{"formula": "interstitial O near the interface of amorphous Al2O3 on amorphous InGaZn4O7", "case": "6.4 Å into the amorphous InGaZn4O7 from interface 2, bonded to 3 In at charge 0, bonded to 3 In at charge -2", "xc": "hybrid DFT (HSE06)", "remark": "one site in one model; a metastable level; the glass itself may hold the carrier; includes a wider rearrangement of the stack; not converged with the cell's size; its depth differs with its charge; this method missed its lab check; includes rebonding", "vertical charge transition level above the VBM of amorphous InGaZn4O7 (charge -1 → -2) [eV]": 3.24, "ionic relaxation energy in charge state -2 after a vertical transition from charge state -1 [eV]": 1.72, "mass-weighted atomic displacement on charge capture or emission, ΔQ (-1/-2) [amu^½ Å]": 9.2}
{"formula": "In_Hf near the a-HfO2/a-InGaZn4O7 interface", "case": "layer: amorphous HfO2, distance from interface 2: 0.6 Å, bonded atoms: 7 O", "xc": "hybrid DFT (HSE06)", "remark": "one site in one model; a metastable level; not converged with the cell's size; this method missed its lab check; includes rebonding", "vertical charge transition level above the VBM of amorphous InGaZn4O7 (charge 0 → -1) [eV]": 2.69, "ionic relaxation energy in charge state -1 after a vertical transition from charge state 0 [eV]": 1.70, "mass-weighted atomic displacement on charge capture or emission, ΔQ (0/-1) [amu^½ Å]": 6.6}